First-principles data

Formula & Space group & Theory & Volume [Å³ per atom] \\
\hline
rhombohedral scandium rhodium hydride (ScRhH$_6$) & #166 & LDA & 6.8 \\
trigonal Sr$_2$H$_3$Br & #164 & WC & 17.3 \\
triclinic ZnPSe$_2$S & #2 & r²SCAN+D3(BJ) & 21.7 \\
monoclinic scandium niobium sulfide (ScNbS$_4$) & #13 & PET-MAD-S 1.6 (machine-learned potential) & 20.2 \\